Computed values

Crystal  Case  Functional  Remark  Energy to desorb the etch product [eV]
F-terminated m-ZrO2(-111) (18.0 F nm⁻²)  reaction Zr(CH3COO)4* → Zr vacancy + Zr(CH3COO)4(g) at a top Zr atom (originally bonded to 6 F; already out on the surface, 6.4 Å from its lattice site), for a reconstructed variant of the surface, lateral cell area 1.33 nm²  ωB97M-V//r2SCAN+rVV10  not checked against measurements; includes a rearrangement of the surface; the surface has many rebuilt forms, and lower ones may exist; the surface is metastable, as it has a lower form  4.63